When orthorhombic BaZnO2 in No. 63 is calculated with PBEsol, the computed min. direct gap is 2.259 eV.

We ran HSEsol on Ga7PSb6 in I-4m2 (on the lattice of Al7PSb6) and found that its computed min. direct gap is 0.592 eV.

We ran HSE06 on cubic Li2O in No. 225 (biaxial ε_∥ = +1.6%, (110) plane) and found that its computed min. direct gap is 6.912 eV.

We ran r²SCAN on monoclinic Na2CN2 in No. 12 and found that its computed min. direct gap is 3.932 eV.

When monoclinic Bi2OSe2 in No. 12 is calculated with DD-r2SCANH, the computed min. direct gap is 1.617 eV.

When Al2PSbO8 in Cmmm is calculated with r2SCAN+D3(BJ), the computed min. direct gap is 2.916 eV.

We ran PBEsol0 on monoclinic Ba4RhAsBrCl in No. 10 (+2% strain applied along the [010] axis) and found that its computed min. direct gap is 2.078 eV.

We ran HSE06 on rhombohedral Sr2AlTaO6 in No. 148 and found that its computed min. direct gap is 5.271 eV.